[DFT (PBEsol)] Ti2Nb3Co5 (P4/mmm), on the lattice of Ti2Nb3Ru5: net magnetic moment μ = 0.62 Bohr magnetons per atom
[TM] silver manganese gallium selenide Ag2MnGaSe4 (Ama2): net magnetic moment μ = 0.53 Bohr magnetons per atom